HfGeO4 in P-4m2
functional: HSE06 hybrid DFT
computed energy band gap: 2.62 eV

In2CS in P3m1, (0001) biaxial strain, ε = -1%
functional: rSCAN
computed energy band gap: 0.00 eV

HfSi3O8 in C222
functional: HSE06 hybrid DFT
computed energy band gap: 6.65 eV

CdHgBr4 in P-4m2, -1% biaxial strain in the (001) plane
functional: HSE06 hybrid DFT
computed energy band gap: 2.67 eV

SnSiC2 in P3m1, (0001) biaxial strain, ε = -2.25%
functional: PBEsol0
computed energy band gap: 2.99 eV

Ca4CI4 in I4/mmm
functional: DFT (PBE)
remark: doubtful: the gap is so narrow that the bands may be crossed or inverted
computed energy band gap: 0.06 eV

Hf2ZrTiS8 in P-42m, at 10 GPa
functional: HSE06 hybrid DFT
computed energy band gap: 1.37 eV

Sr2HfRuO6 in I4/m, +0.8% uniaxial deformation along [100]
functional: DFT (PBEsol)
computed energy band gap: 0.00 eV